{"formula": "tetragonal CaMg3Rh4N4", "sg": "No. 121", "xc": "PBEsol", "formation energy from the elements [eV per atom]": -0.35}
{"formula": "orthorhombic Mo2InSn3", "sg": "No. 42", "xc": "PET-OMat-S (machine-learned potential)", "formation energy from the elements [eV per atom]": 0.08}